DFT results

| compound | system | functional | remark | ⁶⁷Zn C_Q [MHz] |
|---|---|---|---|---|
| amorphous InGaZnO4 of low density (4.75 g/cm³) | Zn atom (bonded to 4 O at 1.89 to 2.15 Å), defect-free, quenched sample 1 | r²SCAN with semicore states | such values missed their lab check; a learned potential made the glass | 29.3 |